First-principles data

* CrMoN2 (P3m1, trigonal), SL with (m, n) = (2, 2): PBE (remark: doubtful: it includes the strain energy of another functional's geometry) formation energy -0.4 eV per atom
* Ge4S3Se4Te (P3m1): LDA (remark: doubtful: it includes the strain energy of another functional's geometry) formation energy -0.2 eV per atom